When the cubic Ge (110)/orthorhombic Ag2SO4 (011) interface is calculated with r2SCAN+rVV10 with HSE06 band edges, the valence band lineup (Ge measured from Ag2SO4) is 2.66 eV and the conduction band lineup (Ge measured from Ag2SO4) is 0.171 eV.
When the cubic InAs (110)/cubic BeSe (110) interface is calculated with r2SCAN+rVV10 with HSE06 band edges, the valence band lineup (InAs measured from BeSe) is 1.24 eV and the conduction band lineup (InAs measured from BeSe) is -1.81 eV.